First-principles data

With DFT-HSE06, we obtain for Ag substituting for Na (site 1 of 2) in Na2Te2O7 (Imma) (1 in 8) a computed energy of the lowest unoccupied state relative to the highest occupied state of 1.151 eV, a total spin magnetic moment of the cell of 0.000 μB and a largest atomic spin magnetic moment of 0.000 μB.
Calculations on lead on the molybdenum site (Pb_{Mo}) in wolframite-type magnesium molybdate (on 1 of 4 sublattice sites) with DFT-HSE06 yield a computed energy of the lowest unoccupied state relative to the highest occupied state of 2.069 eV, a total spin magnetic moment of the cell of 2 μB and a largest atomic spin magnetic moment of 0.724 μB.
With PBE0-1/3, we obtain for a neutral chlorine monovacancy (V_{Cl}) (site 1 of 3) in stannous chloride (SnCl2) (C2/m) (periodic cell with 27 atoms) a computed energy of the lowest unoccupied state relative to the highest occupied state of 1.939 eV, a total spin magnetic moment of the cell of 1 μB and a largest atomic spin magnetic moment of 0.167 μB.
With DFT (LDA), we obtain for bromine on the sulfur site (Br_{S}) (next to 1 Cd and 3 Hg) in MgCdHg3S5 (R3m) (on 1 of 20 sublattice sites) a computed energy of the lowest unoccupied state relative to the highest occupied state of 0.000 eV.
With HISS, we obtain for nickel on the gallium site (Ni_{Ga}) (6-fold site) in β-gallium(III) oxide (C2/m) (x_Ni = 12.5%) a computed energy of the lowest unoccupied state relative to the highest occupied state of 3.151 eV, a total spin magnetic moment of the cell of 1 μB and a largest atomic spin magnetic moment of 0.895 μB.
With DFT (LDA), we obtain for phosphorus on the selenium site (P_{Se}) in AgAlSnSe4 (I-4) (on 1 of 20 sublattice sites) a computed energy of the lowest unoccupied state relative to the highest occupied state of 0.374 eV.
Calculations on a neutral oxygen monovacancy (V_{O}) (site 2 of 4) in Pb2HfTiO6 (Cm) (periodic cell with 30 atoms) with PBEsol0 yield a computed energy of the lowest unoccupied state relative to the highest occupied state of 2.217 eV.
With DFT-PBEsol, we obtain for a neutral zirconium-on-indium antisite defect (Zr_{In}) in Y3In3ZrTe8 (R-3m) (periodic cell with 30 atoms) (remark: doubtful: the moment doesn't fit the electron count, so bands are partly filled on this k-mesh) a computed energy of the lowest unoccupied state relative to the highest occupied state of 0.000 eV.
Calculations on titanium on the niobium site (Ti_{Nb}) (next to 2 As and 4 P) in TaNbAsP (P1) (on 1 of 12 sublattice sites) with DFT-HSE06 yield a computed energy of the lowest unoccupied state relative to the highest occupied state of 0.000 eV.
Calculations on iodine on the tellurium site (I_{Te}) (next to 3 Sb) in BiSb2Te3 (P-3m1) (on 1 of 18 sublattice sites) with HSE06+D3(BJ) yield a computed energy of the lowest unoccupied state relative to the highest occupied state of 0.000 eV.
With mBEEF, we obtain for As substituting for Si (site 2 of 5) in GeSi5 (P-6m2) (1 in 40) (remark: doubtful: the moment doesn't fit the electron count, so bands are partly filled on this k-mesh) a computed energy of the lowest unoccupied state relative to the highest occupied state of 0.000 eV.
With rev-vdW-DF2, we obtain for molybdenum on the tin site (Mo_{Sn}) in 1T-tin diselenide (P-3m1) (on 1 of 9 sublattice sites) (remark: doubtful: it relaxed to a cell whose proportions differ from the given one's by over 8%) a computed energy of the lowest unoccupied state relative to the highest occupied state of 0.000 eV.
Calculations on a neutral boron monovacancy (V_{B}) (next to 2 As and 2 P) in B4P2AsSb (P-4m2) (periodic cell with 32 atoms) with MS1 yield a computed energy of the lowest unoccupied state relative to the highest occupied state of 0.000 eV.
With DD-PBE0, we obtain for Si substituting for O in rock-salt CaO (Fm-3m) (1 in 16) a computed energy of the lowest unoccupied state relative to the highest occupied state of 0.000 eV, a total spin magnetic moment of the cell of 2 μB and a largest atomic spin magnetic moment of 0.539 μB.
Calculations on a neutral Si vacancy (site 4 of 7) in Ge3Si13 (C2) (48-atom cell) with DFT-HSE06 yield a computed energy of the lowest unoccupied state relative to the highest occupied state of 0.000 eV.
Calculations on neutral hydrogen in an interstitial position (H_{i}) in HgPbO3 (R-3) (periodic cell with 40 atoms) with DFT-HSE06 yield a computed energy of the lowest unoccupied state relative to the highest occupied state of 0.000 eV.
Calculations on a neutral phosphorus monovacancy (V_{P}) (site 2 of 2) in InAl5P2As4 (P3m1) (periodic cell with 48 atoms) with DFT-PBEsol (remark: doubtful: the moment doesn't fit the electron count, so bands are partly filled on this k-mesh) yield a computed energy of the lowest unoccupied state relative to the highest occupied state of 0.000 eV.
Calculations on gallium on the lead site (Ga_{Pb}) in Pb2Sn2S3Se (R-3m) (on 1 of 8 sublattice sites) with optB86b-vdW yield a computed energy of the lowest unoccupied state relative to the highest occupied state of 0.000 eV.
With DD-RSH-CAM, we obtain for tantalum on the titanium site (Ta_{Ti}) in Sn2TiO4 (P4_2/mbc) (on 1 of 4 sublattice sites) a computed energy of the lowest unoccupied state relative to the highest occupied state of 1.928 eV, a total spin magnetic moment of the cell of 1 μB and a largest atomic spin magnetic moment of 0.730 μB.
With DFT-r2SCAN, we obtain for gallium on the tin site (Ga_{Sn}) in SnPtS2Se2 (C2) (x_Ga = 25%) a computed energy of the lowest unoccupied state relative to the highest occupied state of 0.000 eV.
With DFT-PBEsol, we obtain for In4Ga4As5Sb3 (Amm2) a computed energy of the lowest unoccupied state relative to the highest occupied state of 0.000 eV.
With DFT-HSE06, we obtain for ruthenium on the gallium site (Ru_{Ga}) in rocksalt gallium nitride (Fm-3m) (on 1 of 16 sublattice sites) a computed energy of the lowest unoccupied state relative to the highest occupied state of 0.734 eV, a total spin magnetic moment of the cell of 1 μB and a largest atomic spin magnetic moment of 0.818 μB.
With DFT-HSE06, we obtain for In substituting for Sn (site 5 of 5) in Sn5Ge8C (Cm) (1 in 15) a computed energy of the lowest unoccupied state relative to the highest occupied state of 0.000 eV.
Calculations on indium on the silicon site (In_{Si}) (site 1 of 2) in pseudowollastonite-type strontium metasilicate (on 1 of 6 sublattice sites) with HISS (remark: doubtful: the k-mesh, or the interpolation on it, may be too coarse) yield a computed energy of the lowest unoccupied state relative to the highest occupied state of 0.455 eV.